DFT results

Crystal & Case & Functional & Remark & Result \\
\hline
reaction MoCp(CO)2(NO)* → MoCp(CO)(NO)* + CO* on Mo(321) precovered with 10.8 H per nm² & 1.67 nm² cell & RPBE//rev-vdW-DF2 & an adsorbed state may be short-lived & activation barrier relative to the adsorbed reactant 0.42 eV \\
the reaction BH2OC(CF3)(CHC(CF3)(O))* → BHOC(CF3)(CHC(CF3)(O))* + H* on Rh(100) & - & rev-vdW-DF2 & this method missed its lab check; a lower, chelated state may have been missed & activation barrier relative to the adsorbed reactant 0.01 eV \\
dissociation step *CCH2CCHCHCC → *CCHCHCC + *CH2C on the (100) facet of Ir & - & r²SCAN+rVV10//rev-vdW-DF2 & the same calculation in rev-vdW-DF2 missed its lab check; the barrier may be too low, as DFT didn't follow the whole path & activation barrier relative to the adsorbed reactant 1.24 eV \\
reaction Al(CH3)2Cl* → Al(CH3)Cl* + CH3* on Al/Ni-terminated NiAl(110) precovered with 2.4 dmap per nm² & 1.64 nm² cell, dmap: 1-dimethylamino-2-propoxide & r²SCAN+rVV10//rev-vdW-DF2 & the same calculation in rev-vdW-DF2 missed its lab check on clean surfaces' barriers; the layer has a lower arrangement that the search missed; the barrier may be too high, as the path starts above the reactants' lowest state; the layer rearranges into a higher form than its reference, and a lower one may exist & activation barrier relative to the adsorbed reactant 0.26 eV \\
the reaction cyclo[CCHCHCHCH]* → CHCHCHCHC* on Al/Cu-terminated θ-CuAl2(101) & - & RPBE//rev-vdW-DF2 & - & activation barrier relative to the adsorbed reactant 1.74 eV \\
C2H4(ads) → CH2CH(ads) + H(ads) on Al-terminated D023-ZrAl3(110) & - & RPBE//rev-vdW-DF2 & - & activation barrier relative to the adsorbed reactant 1.33 eV; transition-state energy relative to the gas-phase reactant 0.78 eV \\
CH3CH(CH3)OH* → CH3C(CH3)OH* + H* on Ru(0001) precovered with 1.3 dmpd nm⁻² & 1.59 nm² cell, dmpd: 2,4-dimethylpentadienyl & RPBE//rev-vdW-DF2 & the reactant is unbound in this method, so this means little & activation barrier relative to the adsorbed reactant 1.19 eV \\
elementary step SiH4(ads) → SiH3(ads) + H(ads) on CsCl-structured RuSi(110) terminated by both Ru and Si, at a trimethylenemethane precoverage of 2.1 nm⁻² & 0.97 nm² cell, tmm: trimethylenemethane & RPBE//rev-vdW-DF2 & it may split as it lands & activation barrier relative to the adsorbed reactant 0.35 eV \\